Simulation summary

[DFT-r2SCAN] KMgBr3 (space group Pm-3m): formation energy = -1.78 eV atom⁻¹
[DFT-PBE] CsMn2AsS (space group I4mm): maximum local moment m_max = 3.40 μ_B, net magnetization = 0.00 T, energy by which FM order is favored over the best competing order = -353 meV per magnetic atom
[DFT-HSE06] SrHfF6 (space group Cmme): computed band-gap energy = 9.65 eV
[r²SCAN+rVV10] (H3O)2NaAl3F12 (space group R-3m): V/N = 10.6 Å³/atom
[r²SCAN+U] NiReF6 (space group Pn-3): density = 5.53 g/cm^3, ΔE vs. competing phases = 14 meV per atom
[HSEsol] Ba3Bi2Si3O12 (space group P-3): computed band-gap energy = 4.33 eV
[DFT-PBE] Y2MgCu2 (space group P4/mbm): B_0 = 62 GPa
[DFT-r2SCAN] PdTiF8 (space group C2), species: F2: average F2 desorption energy for complete release = 5.95 eV per molecule, maximum mass loss as F2 = 49.6 %
[DFT-r2SCAN] Mg13Ni2Sn2 (space group Immm): formation energy = -0.07 eV atom⁻¹
[r²SCAN+rVV10] RbBr2F (space group P4/mmm): V/N = 28.8 Å³/atom
[DFT-r2SCAN] Cu2Be (space group P-62m), spin polarization neglected: formation energy = -0.06 eV atom⁻¹
[r²SCAN+rVV10] EuCN2 (space group Pnma): density = 5.06 g/cm^3, atomisation energy per atom = 5.89 eV atom⁻¹
[DFT-HSE06] KZn4P3 (space group R-3m): computed band-gap energy = 1.20 eV
[DFT-PBE] CaRe2B2 (space group I4/mmm): density = 8.61 g/cm^3, ΔE vs. competing phases = 189 meV per atom, atomisation energy per atom = 6.10 eV atom⁻¹, electronic density of states at the Fermi level N(E_F) = 0.45 per eV per atom
[DFT-r2SCAN] MnAlGe (space group I4/mmm): net magnetic moment μ = 0.00 μB per atom [measured: MnAlGe (Cu2Sb type, P4/nmm): saturation moment per atom = 0.567 μB]
[PBEsol, at 300 K with vibrations] LaTiSbO6 (space group P312): PBEsol volume at room temperature including vibrational effects = 13.62 Å³/atom